DFT results

(100)-oriented Ge1 O4 Si1 surface (P4̄2₁m), 6.5 Å thick by PBEsol+D3 (remark: doubtful: it includes the strain energy of another functional's geometry) -> specific surface energy 1.4 J m⁻²
Ta2TiC3 (Immm), (001) surface, 9.4 Å film by GGA-PBE -> workfunction 4.1 eV
TaSnSe4 (P-3m1), Nb substituting for Ta, 25% Nb by LDA (remark: doubtful) -> density of states within about 0.4 eV of the Fermi energy 0.568 states/eV per atom
Pt2GeSi (P4mm), (110) surface, 4.9 Å film by GGA-PBE -> density of states within about 0.2 eV of the Fermi energy 0.177 states/eV per atom
ScAu3 (P63/mmc), (0001) surface, 12.0 Å film by r²SCAN -> workfunction 4.4 eV
Cr2Cl3Br3, sheet by HSE06 -> net magnetization 0.8 Bohr magnetons per atom
Ca4 Hf3 S12 Zr1 (Pm) by MACE-MPA-0 (machine-learned potential) -> compression modulus 54 GPa
hafnia (HfO₂) (Pbca), (001)-oriented surface, 10.2 Å thick by GGA-PBE -> specific surface energy 1.6 J m⁻²